Computed values

TaMoRuRh5 [Amm2] was studied in SOGGA, where its atomic volume equals 13.9 Å³/atom.
UNi2In [Fm-3m] was studied in DFT (PBEsol), where its formation energy equals -0.05 eV per atom.
The (10-10) surface of Y3RhGa3Sn2 [P-62m] (6.2 Å film) was studied in DFT (PBEsol), where its surface energy γ equals 1.03 J m-2.
Sn3Ge3Se4Te2 [Cm] was studied in vdW-DF2 (remark: doubtful: it includes the strain energy of another functional's geometry), where its formation energy equals -0.26 eV per atom.